DFT results

1. Cu₃TaS₄(110) grown on WS₂(0001): r²SCAN+rVV10 with HSE06 band edges ΔEv (film relative to the substrate) 0.34 eV, ΔEc (film relative to the substrate) 1.68 eV
2. GaP(110) grown on SiGe(110): r²SCAN+rVV10 (remark: not checked against measurements) ΔEv (film relative to the substrate) -0.77 eV, ΔEc (film relative to the substrate) 0.32 eV
3. CuAlS₂(103) grown on CuBSe₂(103): r²SCAN+rVV10 with dielectric-dependent hybrid r²SCAN band edges (remark: not checked against measurements) ΔEv (film relative to the substrate) -1.04 eV, ΔEc (film relative to the substrate) 0.03 eV
4. P-4m2 Ga2AsP(001) [zincblende (100)] on I-42d ZnSnP2(100), fit 4: hybrid DFT (HSE06) (remark: not checked against measurements) ΔEv (film relative to the substrate) 0.12 eV, ΔEc (film relative to the substrate) 0.17 eV
5. P42/mnm MgF2(110) on Ibam Ba2ZnBi2(110): r²SCAN+rVV10 with HSE06 band edges ΔEv (film relative to the substrate) -8.36 eV, ΔEc (film relative to the substrate) 1.24 eV
6. CeO₂(111) grown on BAs(111)B: r²SCAN+rVV10 with HSE06 band edges ΔEv (film relative to the substrate) -2.87 eV, ΔEc (film relative to the substrate) -1.14 eV
7. CuGaTe₂(110) grown on AlSb(110): r²SCAN+rVV10 with dielectric-dependent hybrid r²SCAN band edges ΔEv (film relative to the substrate) 0.19 eV
8. F-43m CdS(110) on P4/nmm AgLaOS(102): r²SCAN+rVV10 with HSE06 band edges ΔEv (film relative to the substrate) -0.48 eV, ΔEc (film relative to the substrate) -0.77 eV
9. Fm-3m Ar(111) on R3m MoS2(0001): r²SCAN+rVV10 with HSE06 band edges ΔEv (film relative to the substrate) -5.25 eV, ΔEc (film relative to the substrate) 3.75 eV
10. CdBr₂(0001) [4H polytype] grown on AgInS₂(101): r²SCAN+rVV10 with HSE06 band edges ΔEv (film relative to the substrate) -1.74 eV, ΔEc (film relative to the substrate) 0.69 eV
11. hexagonal MoS₂(0001) grown on BaF₂(111): r²SCAN+rVV10 with HSE06 band edges ΔEv (film relative to the substrate) 3.22 eV, ΔEc (film relative to the substrate) -4.17 eV
12. ZnTe(110) grown on AlInAs₂(100) [zincblende (110)]: r²SCAN+rVV10 with dielectric-dependent hybrid r²SCAN band edges (remark: not checked against measurements) ΔEv (film relative to the substrate) -0.08 eV, ΔEc (film relative to the substrate) 0.63 eV
13. CuGaSe₂(110) grown on ZnSnP₂(110): r²SCAN+rVV10 (remark: not checked against measurements) ΔEv (film relative to the substrate) 0.31 eV, ΔEc (film relative to the substrate) -0.40 eV
14. RuP₂(101) grown on ZnTe(100): r²SCAN+rVV10 with HSE06 band edges ΔEv (film relative to the substrate) -0.12 eV, ΔEc (film relative to the substrate) -1.11 eV
15. TlInTe₂(211) grown on BaAu₂O₄(101): r²SCAN+rVV10 with HSE06 band edges ΔEv (film relative to the substrate) 1.28 eV, ΔEc (film relative to the substrate) -0.81 eV
16. ZrSe₃(001) grown on SrAl₄O₇(100): r²SCAN+rVV10 with HSE06 band edges ΔEv (film relative to the substrate) 0.75 eV, ΔEc (film relative to the substrate) -3.89 eV